According to DFT-r2SCAN, MgZrRuAg (P4mm) (using the MgZrRuRh cell parameters) has a product of resistivity and electron mean free path in the ab plane of 15.56 10⁻¹⁶ Ω m² and a ρλ along the c-axis of 10.07 10⁻¹⁶ Ω m².